Simulation summary

We ran DFT-r2SCAN on Hg at the Σ5 (210)[001] symmetric tilt grain boundary in fcc Al (substituting for Al 2.0 Å from the boundary plane, one solute atom per 0.89 nm²) (remark: this method missed its lab check) and found that its segregation energy from a substitutional site in bulk Al (negative if bound) is -0.44 eV.